r2SCAN with a full core hole run on amorphous 1:2:1 indium-gallium-zinc oxide, O atom (neighbours Ga at 1.83 Å (which has 5 O), Ga at 1.89 Å (5 O), In at 2.24 Å (6 O)), defect-free quenched configuration #8, spectral broadening 1 eV, measured ZnO peak used as the energy calibration standard (remark: such values missed their lab check; a learned potential made the glass) finished: O K-edge absorption onset at a cross section of 0.25 Mb = 532.39 eV, O K-edge XAS centroid (528–548 eV) = 538.48 eV, photon energy of the 1st of 2 absorption maxima at the oxygen K edge = 533.9 eV, hν at the 2nd of 2 O K-edge absorption maxima = 536.8 eV
r2SCAN with half a core hole run on amorphous In-Zn oxide (In:Zn = 5:1), O atom (neighbours In at 2.18 Å (which has 6 O), In at 2.25 Å (6 O), In at 2.25 Å (7 O), In at 2.28 Å (6 O)), defect-free, quenched sample 6, 1 eV broadening, energy scale calibrated to ZnO's measured peak (remark: such values missed their lab check; a learned potential made the glass) finished: O K-edge absorption onset at a cross section of 0.25 Mb = 531.36 eV, O K-edge XAS centroid (528–548 eV) = 538.40 eV, photon energy of the 1st of 3 absorption maxima at the oxygen K edge = 533.1 eV, hν at the 2nd of 3 O K-edge absorption maxima = 538.3 eV, O K-edge XANES peak position (peak 3 of 3) = 543.1 eV